Simulation summary

When AlN in the NaCl (B1) structure containing 8.33% boron on the metal sites (unstressed, disorder represented by a single Al₄₄B₄N₄₈ quasirandom cell) is calculated with r2SCAN+rVV10, the average volume per cation is 16.51 Å3.
When gaseous SiH(OEt)3 (name: triethoxysilane) is calculated with ωB97X-D3(BJ), the Si–H interatomic distance (central atom to ligand) is 1.478 Å, the shortest center-to-ligand Si-O distance is 1.631 Å, the longest Si(center)–O(ligand) distance is 1.641 Å, the H-Si-O bond angle (min.) is 106 deg, the maximum H–Si–O valence angle is 114 deg and the smallest angle between two Si–O bonds at the same Si atom is 106 deg.
We ran RPBE on V_O near the m-HfO₂(001)/a-SiO₂ interface (2.2 Å into the amorphous SiO2 from interface 1, total charge 0, reaction: among the atoms of Si-Si + a free H atom, a step that breaks Si-Si and Si-O and forms Si-H) (remark: one path at one site in one model; the start is hardly a minimum; not checked against measurements) and found that its ΔE_rxn is -1.10 eV.
When gaseous HfH(iPr)3⁻ (doublet, anion of: hydridotriisopropylhafnium) is calculated with ωB97X-D3(BJ) (remark: the ion is at best metastable), the maximum C–Hf–H valence angle is 136 deg.
We ran r2SCAN+rVV10//rev-vdW-DF2 on CH2 adsorbed on Si-terminated Mo5Si3(110) (remark: the same calculation in rev-vdW-DF2 missed its lab check) and found that its reaction energy of formation from gaseous CH₄ and gaseous H₂ is 0.61 eV.
When o-ZrO₂ (Pca2₁, polar) with 3.12% of O sites vacant and uncompensated (single-domain (111)-oriented film, 0% biaxial strain, Zr₃₂O₆₂ supercell, axis 1 along the long axis, axis 3 along the polarization referenced to fluorite) is calculated with r2SCAN+rVV10 (remark: not checked against measurements), the C44 is 87 GPa, the C55 is 91 GPa and the C66 is 127 GPa.
We ran ωB97M-V/SMD//B3LYP-D4 on the Si–C bond-breaking reaction of Si(OH)F₂-CH₂SiH₃ (a cluster modeling SiC or SiCO) with HF₂⁻ in water (3 extra explicit H2O, [etchant] = 1 M, associative pathway) (remark: this method missed its lab check; B3LYP-D4 and ωB97M-V disagree, so the saddle may be misplaced) and found that its ΔG‡ at 25 °C (maximum rise in G from the reactants or any prior minimum) is 106.9 kJ mol⁻¹, its log₁₀(k_TST/s⁻¹) per bond (25 °C, [etchant] = 1 M) is -5.9 and its log_10 of the second-order transition-state theory rate constant per bond in M⁻¹ s⁻¹ (25 °C, dilute limit) is -5.9.
We ran RPBE//r2SCAN+rVV10 on the etch reaction FeCl2(s) + PMe3(g) → FeCl2(PMe3)(g) of FeCl₂ bulk phase (space group C2/m) (remark: only r2SCAN+rVV10 has a lab check's verdict) and found that its energy change of the overall reaction per etched atom is -0.39 eV.
When the decomposition of adsorbed NH₂ to adsorbed NH and adsorbed H on the silicon-terminated (101̄1) face of hexagonal MoSi₂ is calculated with harmonic transition-state theory on r2SCAN+rVV10//rev-vdW-DF2 (remark: the same calculation in rev-vdW-DF2 missed its lab check on barriers), the log10 k_fwd (s⁻¹) at 200 °C is -0.7, the log10 k_fwd (s⁻¹) at 300 °C is 1.8, the log10 k_fwd (s⁻¹) at 400 °C is 3.5 and the log10 of the reverse reaction rate per site in s⁻¹ at unit coverages and 300 °C is 2.5.
When N₂O/α-quartz SiO₂(0001) (bare, Si–O–Si-terminated) (molecularly adsorbed at 0.70 per nm²) is calculated with RPBE-D3//r2SCAN+rVV10 (remark: not checked against measurements), the adsorption energy, negative when adsorption is favourable is -0.19 eV.
We ran DD-PBE0 on the molecular N₂ interstitial defect in amorphous InZnO (In/Zn = 1/1) (at a site beside a void where it rests at charge 0 as an N2 molecule, with N bonded to In at 2.34 Å, and N bonded to In at 2.52 Å, Fermi level at the conduction band minimum, against N2 gas) (remark: a learned potential made the glass; not checked against measurements; without dispersion; one site in one model) and found that its formation energy of the defect in the 0 charge state is 1.93 eV.
We ran scalar-relativistic Hartree-Fock on an isolated system of one neutral boron atom and one neutral neon atom (collision: head-on, energy: CM frame, electronic state: lowest found) (remark: not checked against measurements) and found that its distance of closest approach at 1 eV is 1.844 Å, its distance of closest approach at 3 eV is 1.395 Å, its distance of closest approach at 10 eV is 1.016 Å, its distance of closest approach at 30 eV is 0.790 Å, its distance of closest approach at 100 eV is 0.578 Å and its distance of closest approach at 300 eV is 0.4017 Å.
When an O atom (bonded to 3 In; 3.96 Å from the defect) at interstitial H (charge -1; as a hydroxyl; nearest metals In at 2.5 Å, In at 2.7 Å, Ga at 2.9 Å, In at 3.0 Å and Ga at 3.0 Å) in reduced-density amorphous InGaZnO₄ (ρ = 5.53 g cm⁻³) is calculated with r²SCAN (remark: not checked against measurements; a learned potential made the glass; it may ionize in a larger cell; metals trap two of the electrons, and in HSE06 such forms are almost never as stable as charge +1; without the cell's charged background, about 0.2 eV higher per unit of positive charge; with the core hole its sign may differ), the initial-state oxygen 1s core-electron binding energy minus its mean value in the film without defects is -0.87 eV and the initial-state O 1s core-level shift (CLS) from the same atom's binding energy in the pristine structure is -0.61 eV.
We ran PBEsol on rescaled r2SCAN geometries on a free-standing 1.07 nm thick (0001) film of Ru (space group P63/mmc) (5 atomic layers, with 7.9 H atoms/nm² adsorbed in an ordered layer on the top face, 300 K, current along [11-20]) (remark: not checked against measurements) and found that its Sharvin conductance per unit width is 21.9 G₀/nm, its ballistic conductance per unit area is 1.60 ×10¹⁵ S/m², its ballistic conductance per unit area relative to bulk is 1.09, its conductivity normalised by its bulk value at the same constant τ is 0.799 and its G_bal/G_bal,clean along the same crystal direction is 0.885.
When an O atom (bonded to 2 Si of the surface) of reacted MoO2Cl2 (split into Cl2HMoO (with H from the slab, on Si) and O (on Si)) on (2×1)-reconstructed Si(100) surface with each dimer atom capped by one H (surface concentration Γ = 0.85 nm⁻²) is calculated with r2SCAN ΔSCF on r2SCAN+rVV10 geometries (remark: not checked against measurements; other products may be lower), the O 1s XPS chemical shift referenced to the O atom bonded to Mo in the free MoO₂Cl₂ molecule is -2.62 eV, the ΔBE_initial(O 1s) vs. O bonded to Mo in MoO₂Cl₂(g) is -1.46 eV and the core-hole screening part of the O 1s CLS relative to O bonded to Mo in an isolated MoO₂Cl₂ molecule is -1.16 eV.
We ran r2SCAN+rVV10 on RuO4 adsorbed on O-terminated TiN(111) with 1 ML O on the sites of the next N layer and H on 1/3 of the O atoms (A = 0.93 nm² per cell) (remark: includes a rearrangement of the surface) and found that its Δμ per cell on adsorption (positive for positive end outward) is -1.05 e Å, its work function change ΔΦ on adsorption is 2.04 eV, its zero-point energy correction to the adsorption energy is -0.03 eV and its ΔS_ads^harm at 250 °C, 1 bar is -159 J/(mol K).
When one Pd adatom on free-standing 1L 1H-MoS₂ with one substitutional Re (Re_Mo) is calculated with r2SCAN+rVV10 (remark: not checked against measurements), the through-sheet diffusion barrier from where the atom lands is 4.71 eV.
We ran PBEsol ΔSCF on r2SCAN+rVV10 geometries on a C atom (bonded to 2 C and N, and to Mo of the surface; C-C 1.41 to 1.45 Å, C-N 1.43 Å, C-surface Mo 2.47 Å) of intact adsorbed benzotriazole on clean Mo(110) surface (surface concentration Γ = 0.89 nm⁻²) (remark: not checked against measurements) and found that its core-level C 1s binding-energy shift (relative to C bonded to N and 2 C in gaseous benzotriazole, 1.36, 1.39 and 1.41 Å from its heavy neighbours, after adding the adsorbate-free surface's work function) is -1.28 eV.
We ran dielectric-dependent range-separated hybrid r2SCAN on Se interstitial within a freestanding 1T-PtSe₂ monolayer (remark: the same atoms are lower as another defect; such values missed their lab check) and found that its charge-state transition level (2+/+) referenced to the VBM is -0.19 eV, its charge-state transition level (2+/+) under the CBM is 2.67 eV, its charge-state transition energy E(+2/+1) on the absolute vacuum scale is -6.64 eV, its charge-state transition level (+/0) referenced to the VBM is 0.67 eV, its charge-state transition level (+/0) under the CBM is 1.80 eV and its charge-state transition energy E(+1/0) on the absolute vacuum scale is -5.77 eV.
When near-interfacial V_O defect with one H atom added, a-Al₂O₃ on a-InGa₃Zn₂O₈ (0.8 Å from interface 2 on the amorphous InGa₃Zn₂O₈ side) is calculated with HSE06 (remark: one site in one model; a lower structure may be missing; the passivant doesn't stay bonded at the defect; includes a wider rearrangement of the stack; not checked against measurements), the hydrogen binding energy (positive when bound, relative to the free atom) for a charge-conserving reaction at q = +2 is 0.64 eV, the dissociation energy for release of a free H atom, EF = E_VBM of a-InGa₃Zn₂O₈ is 5.56 eV, the Eb(H) at EF = midgap of a-InGa₃Zn₂O₈ (vs. free H atom, Eb > 0 means bound) is 4.13 eV and the dissociation energy for release of a free H atom, EF = E_CBM of a-InGa₃Zn₂O₈ is 2.70 eV.
When one Ir adatom on 4% biaxially tensile-strained free-standing monolayer 1H-MoS₂ with two S vacancies, one on each face, as near as they can be is calculated with HSE06+rVV10 on r2SCAN+rVV10 geometries (remark: the same calculation in r2SCAN+rVV10 missed its lab check), the adsorption energy at the most stable site, relative to the isolated atom (positive = bound) is 7.25 eV, the penetration transition-state energy vs. free atom is -6.70 eV, the energy at the most stable site relative to an adatom on the pristine sheet is -3.98 eV and the energy at the top of the pass-through path measured from the adatom state on the pristine monolayer is -3.43 eV.
When the reaction Ni(EtCp)2* → Ni(cyclo[C(CHCH3)CHCHCHCH])(EtCp)* + H* on Ni-terminated δ-Ni2Si(100) (axes b < a < c) precovered with 22.9 Ni per nm² (in-plane cell area 1.57 nm²) is calculated with rev-vdW-DF2 (remark: this method missed its lab check on clean surfaces' barriers), the intrinsic activation energy of the surface step, from the adsorbed reactant is 0.20 eV, the saddle-point energy with respect to the gaseous reactant is -2.27 eV and the difference in gas-referenced transition-state energy between the covered and clean surfaces (covered − clean) is -0.78 eV.
We ran DLPNO-CCSD(T)/CBS//B3LYP-D4 plus ωB97M-V/SMD solvation on the aqueous cleavage of the B-O bond of B(OH)2-OPO(OH)2 (a cluster model of borophosphosilicate glass) by OH⁻ (3 further explicit waters, etchant at 1 mol/L, associative path) (remark: this method missed its lab check) and found that its ΔG of the reactant complex vs. separated reactants (25 °C) is -86.0 kJ mol⁻¹, its G_rel of the 1st TS (forming B–O bond, 25 °C, zero at separated reactants) is -60.9 kJ mol⁻¹, its Gibbs energy change from the separated reactants to the first intermediate (adduct) at 25 °C is -69.5 kJ mol⁻¹, its Gibbs free energy of the second intermediate (adduct) relative to the separated reactants at 25 °C is -76.7 kJ mol⁻¹, its Gibbs free energy of TS3 (B-O bond cleavage) relative to the separated reactants at 25 °C is -59.4 kJ mol⁻¹ and its ΔG of the product complex vs. separated reactants (25 °C) is -100.1 kJ mol⁻¹.
We ran PBEsol on HSE06 geometries on the model's 3 Si atoms bonded to two Si, one Ge and one H in the Si0.5Ge0.5 in a stack of film of SiO₂ on (001) Si₀.₅Ge₀.₅ fully strained to Si (remark: atoms' shifts narrowly missed their lab check; one small model of the interface; the alloy is an ordered stand-in; the frozen core made Si's shifts 12% too large in test molecules) and found that its site-averaged Si 2p XPS binding energy shift from the mean peak position inside the Si₀.₅Ge₀.₅ (initial-state approximation) is -0.33 eV, its lowest value of the initial-state Si 2p core-level shift (CLS) with the mean line inside the Si₀.₅Ge₀.₅ set to zero is -0.48 eV and its highest initial-state Si 2p core-level shift with respect to the mean in the Si₀.₅Ge₀.₅ interior is -0.14 eV.